DFT results

According to LAK on r2SCAN geometries, an O atom (bonded to 1 In, 1 Ga and 2 Zn; to 2 In and 2 Zn without the defect; 2.28 Å from the defect) at an O vacancy holding one H (charge -1; as H on metal; the missing O was bonded to 2 Ga and 1 Zn; nearest metals Zn at 1.5 Å, Ga at 1.7 Å, Ga at 2.1 Å, In at 3.3 Å and In at 3.8 Å) in InGaZnO4 (amorphous, low density, 5.24 g/cm³) (remark: such values missed their lab check; a learned potential made the glass; metals trap two of the electrons, and in HSE06 such forms are almost never as stable as charge +1; the sign means little, as η is near 1) has a NQCC C_Q for ¹⁷O of -2.43 MHz.